Computed values

Task: estimate the TASK on r2SCAN geometries result for C-doped GaAs (F-43m, 8.1×10²⁰ cm⁻³, 3.7% of As sites substituted) (periodic array of neutral dopants, at the undoped r2SCAN lattice, no spin-orbit coupling) (remark: the same calculation in HSE06 missed its lab check).
Answer: rise of the absorption edge (undoped host with as many holes in rigid bands) 0.465 eV, optical effective mass (undoped host with as many holes in rigid bands) 0.404 m_e and unscreened plasma energy (undoped host with as many holes in rigid bands) 1.67 eV

Task: estimate the LAK on r2SCAN geometries result for Ge (Fd-3m) with P on 0.463% of the Ge sites (2.0×10²⁰ cm⁻³) (periodic array of neutral dopants, at the undoped r2SCAN lattice, no spin-orbit coupling, conduction band edge taken at L) (remark: the same calculation in HSE06 missed its lab check; the sampled k-points may miss some valleys).
Answer: rise of the absorption edge (undoped host with as many electrons in jellium) 0.168 eV, optical effective mass (undoped host with as many electrons in jellium) 0.151 m_e and unscreened plasma energy (undoped host with as many electrons in jellium) 1.36 eV

Q: What does LAK on r2SCAN geometries give for GaAs (F-43m) with Zn on 1.56% of the Ga sites (3.4×10²⁰ cm⁻³) (periodic array of neutral dopants, at the undoped r2SCAN lattice, no spin-orbit coupling) (remark: the same calculation in HSE06 missed its lab check)?
A: The rise of the absorption edge is 0.253 eV, the optical effective mass of the holes is 0.419 m_e and the unscreened plasma energy is 1.06 eV.

Task: estimate the LAK on r2SCAN geometries result for InAs (F-43m) with Ge on 3.12% of the As sites (5.6×10²⁰ cm⁻³) (periodic array of neutral dopants, at the undoped r2SCAN+rVV10 lattice, no spin-orbit coupling) (remark: the same calculation in HSE06 missed its lab check).
Answer: rise of the absorption edge (undoped host with as many holes in rigid bands) 0.353 eV, optical effective mass (undoped host with as many holes in rigid bands) 0.490 m_e and unscreened plasma energy (undoped host with as many holes in rigid bands) 1.25 eV

Q: What does DFT (r2SCAN) give for heavily doped Ge (Fd-3m) with As substituting for 1.85% of the host atoms (8.1×10²⁰ cm⁻³) (periodic array of neutral dopants, at the undoped r2SCAN lattice, no spin-orbit coupling, conduction band edge taken at L) (remark: the same calculation in HSE06 missed its lab check)?
A: The rise of the absorption edge (undoped host with as many electrons in rigid bands) is 0.525 eV, the optical effective mass (undoped host with as many electrons in rigid bands) is 0.176 m_e and the unscreened plasma energy (undoped host with as many electrons in rigid bands) is 2.52 eV.

Q: What does LAK on r2SCAN geometries give for InGaZnO4:Ge (R3m, 11.1% substitution on the In site, [Ge] = 1.4×10²¹ cm⁻³) (crystal with Ga and Zn in separate layers, periodic array of neutral dopants, at the undoped r2SCAN lattice, no spin-orbit coupling) (remark: the same calculation in HSE06 missed its lab check)?
A: The rise of the absorption edge (undoped host with as many electrons in rigid bands) is 1.323 eV, the optical effective mass (undoped host with as many electrons in rigid bands) is 0.466 m_e and the unscreened plasma energy (undoped host with as many electrons in rigid bands) is 2.01 eV.

Q: What does DFT (r2SCAN) give for InP (F-43m) with Si on 1.56% of the P sites (3.1×10²⁰ cm⁻³) (periodic array of neutral dopants, at the undoped r2SCAN+rVV10 lattice, no spin-orbit coupling) (remark: the same calculation in HSE06 missed its lab check)?
A: The rise of the absorption edge (undoped host with as many holes in rigid bands) is 0.214 eV, the optical effective mass (undoped host with as many holes in rigid bands) is 0.496 m_e and the unscreened plasma energy (undoped host with as many holes in rigid bands) is 0.923 eV.

Q: What does LAK on r2SCAN geometries give for InP (F-43m) with Cd on 1.56% of the In sites (3.1×10²⁰ cm⁻³) (periodic array of neutral dopants, at the undoped r2SCAN+rVV10 lattice, no spin-orbit coupling) (remark: the same calculation in HSE06 missed its lab check)?
A: The rise of the absorption edge (undoped host with as many holes in rigid bands) is 0.209 eV, the optical effective mass (undoped host with as many holes in rigid bands) is 0.537 m_e and the unscreened plasma energy (undoped host with as many holes in rigid bands) is 0.887 eV.

Task: estimate the TASK on r2SCAN geometries result for S-doped InP (F-43m, 7.3×10²⁰ cm⁻³, 3.7% of P sites substituted) (periodic array of neutral dopants, at the undoped r2SCAN+rVV10 lattice, no spin-orbit coupling) (remark: the same calculation in HSE06 missed its lab check).
Answer: rise of the absorption edge (undoped host with as many electrons in rigid bands) 0.842 eV, optical effective mass (undoped host with as many electrons in rigid bands) 0.289 m_e and unscreened plasma energy (undoped host with as many electrons in rigid bands) 1.86 eV

Task: estimate the LAK on r2SCAN geometries result for heavily doped Ge (Fd-3m) with B substituting for 0.781% of the host atoms (3.4×10²⁰ cm⁻³) (periodic array of neutral dopants, at the undoped r2SCAN lattice, no spin-orbit coupling, conduction band edge taken at L) (remark: the same calculation in HSE06 missed its lab check).
Answer: rise of the absorption edge 0.386 eV, optical effective mass of the holes 0.281 m_e and unscreened plasma energy 1.29 eV

Q: What does TASK on r2SCAN geometries give for Ge (Fd-3m) substitutionally doped with 1.4×10²¹ cm⁻³ In (3.12 at.%) (periodic array of neutral dopants, at the undoped r2SCAN lattice, no spin-orbit coupling, conduction band edge taken at L) (remark: the same calculation in HSE06 missed its lab check)?
A: The rise of the absorption edge is 0.827 eV, the optical effective mass of the holes is 0.299 m_e and the unscreened plasma energy is 2.51 eV.

Q: What does HSE06 on r2SCAN geometries give for Hf-substituted β-Ga2O3 (C2/m, Hf on Ga sites, Hf/(Hf+Ga) = 4.17 at.%, 1.6×10²¹ cm⁻³) (periodic array of neutral dopants, site beside 6 O, at the undoped r2SCAN lattice, site symmetry m, no spin-orbit coupling) (remark: this method missed its lab check)?
A: The rise of the absorption edge (undoped host with as many electrons in rigid bands) is 1.395 eV, the optical effective mass (undoped host with as many electrons in rigid bands) is 0.466 m_e and the unscreened plasma energy (undoped host with as many electrons in rigid bands) is 2.17 eV.

Task: estimate the DFT (r2SCAN) result for Zn-doped InAs (F-43m, 6.6×10²⁰ cm⁻³, 3.7% of In sites substituted) (periodic array of neutral dopants, at the undoped r2SCAN+rVV10 lattice, no spin-orbit coupling) (remark: the same calculation in HSE06 missed its lab check).
Answer: rise of the absorption edge 0.431 eV, optical effective mass of the holes 0.485 m_e and unscreened plasma energy 1.37 eV

Q: What does HSE06 on r2SCAN geometries give for heavily doped Ge (Fd-3m) with B substituting for 1.85% of the host atoms (8.1×10²⁰ cm⁻³) (periodic array of neutral dopants, at the undoped r2SCAN lattice, no spin-orbit coupling, conduction band edge taken at L) (remark: this method missed its lab check)?
A: The rise of the absorption edge (undoped host with as many holes in rigid bands) is 0.669 eV, the optical effective mass (undoped host with as many holes in rigid bands) is 0.296 m_e and the unscreened plasma energy (undoped host with as many holes in rigid bands) is 1.94 eV.

Q: What does DFT (r2SCAN) give for heavily zirconium-doped In2O3 (Ia-3) with 6.25% indium-site substitution (1.9×10²¹ cm⁻³) (periodic array of neutral dopants, site beside 6 O, at the undoped r2SCAN lattice, site symmetry 2, no spin-orbit coupling) (remark: the same calculation in HSE06 missed its lab check; another form is close in energy, and other methods may prefer it)?
A: The rise of the absorption edge (undoped host with as many electrons in rigid bands) is 1.716 eV, the optical effective mass (undoped host with as many electrons in rigid bands) is 0.463 m_e and the unscreened plasma energy (undoped host with as many electrons in rigid bands) is 2.38 eV.

Q: What does HSE06 on r2SCAN geometries give for hexagonal ZnO (P63mc) with Zr substituting for 6.25% of the Zn atoms (2.6×10²¹ cm⁻³) (periodic array of neutral dopants, at the undoped r2SCAN lattice, no spin-orbit coupling) (remark: this method missed its lab check)?
A: The rise of the absorption edge (undoped host with as many electrons in rigid bands) is 2.791 eV, the optical effective mass (undoped host with as many electrons in rigid bands) is 0.668 m_e and the unscreened plasma energy (undoped host with as many electrons in rigid bands) is 3.31 eV.